DFT results

Crystal & Space group & Case & Functional & Remark & Result \\
\hline
Si-terminated Mo5Si3(110) with an adlayer of F atoms & - & slab cell with a surface area of 1.01 nm² & rev-vdW-DF2 & not checked against measurements; the surface itself rearranges; may be far too high, as forms that rebuild the surface were set aside & average formation energy per adsorbate with respect to F2 gas, 16.9 adsorbates/nm² -3.50 eV \\
CF3 adsorbed on fluorinated monoclinic HfO2(-111), with 18.3 F per nm² & - & coverage 0.76 per nm², intact & r2SCAN+rVV10 & the surface is metastable, as it has a lower form & shortest nonbonded distance from F of the adsorbed species to Hf of the substrate surface 3.03 Å; largest C-F bond length change, adsorbed minus free molecule 0.020 Å \\
amorphous oxide of Ga and Zn in the atomic ratio 1:1 & - & Zn atom (neighbours O at 1.96, 1.96 and 1.99 Å; nearest metal Zn at 2.95 Å; 1.91 Å from the defect) with the most spin in its sphere at an O vacancy (charge +1; the missing O was bonded to 2 Ga and 1 Zn; nearest metals Zn at 1.9 Å, Ga at 2.1 Å, Ga at 2.3 Å, Ga at 3.2 Å and Zn at 3.2 Å) & LAK on r2SCAN geometries & a learned potential made the glass; it may ionize in a larger cell; this form is never the stable one in HSE06 & s contribution to the local spin moment in the PAW sphere 0.100 electrons; p-projected spin density integrated over the atomic PAW sphere 0.060 electrons; on-site d spin population (PAW sphere) -0.008 electrons \\
dissociation step *CH3OH → *CH3 + *OH on the (111) facet of Ni & - & - & rev-vdW-DF2 & not checked against measurements & reaction energy with each species adsorbed separately -0.69 eV \\
diamond cubic Si & Fd-3m & Ge on Si's site next to interstitial H, net spin 0 μB at charge +1 and 1 μB at charge 0 & DD-r2SCAN & one charge is never the lowest (negative U); such values missed their lab check & emission FWHM at 0 K for electron capture in charge state +1 0.08 eV; emission linewidth at 0 K for hole capture by the 0 charge state 0.09 eV \\
ZrO2 (tetragonal, P42/nmc, (100) orientation) between the Si-terminated (001) faces of two CoSi2 electrodes shorted together & - & 8 cation planes thick, clamped to the polar phase's lattice, pseudocubic indices, fourfold axis in the plane along the polar phase's long axis, fluorite-type CoSi2 strained to fit the film, abrupt single-domain model & r2SCAN+rVV10 & the same calculation in HSE06 missed its lab check; the film's middle turned polar & (φn,top + φn,bottom)/2 1.55 eV; mean VBO of the two electrode interfaces (EF − EV) 2.85 eV \\
oxygen vacancy near the a-SiO2/a-InGaZnO4 interface & - & at a depth of 1.6 Å in amorphous SiO2 from interface 1, with 2 Si and 1 Zn nearest neighbors & HISS & one site in one model; one charge is only metastable; the same calculation in HSE06 missed its lab check & ε(+2/0) − E_VBM, a-InGaZnO4 3.79 eV \\
Co_3 adsorbed on a 2D h-BN monolayer & - & energetically best mounded or standing shape & r2SCAN+rVV10 & - & d_min(Co-Co) in the cluster 2.25 Å; closest contact with a surface B atom 2.27 Å; net atomic charge summed over the cluster, Bader method 0.12 e; Σm_Hirshfeld over the cluster atoms (spin only) 6.9 μB; adhesion energy relative to the free cluster frozen in its supported geometry (positive = bound) 1.16 eV \\